DFT results

## BiCrO3 (Pnma)
r2SCAN+U results
spontaneous weak-ferromagnetic magnetisation μ_0M: 11.6 mT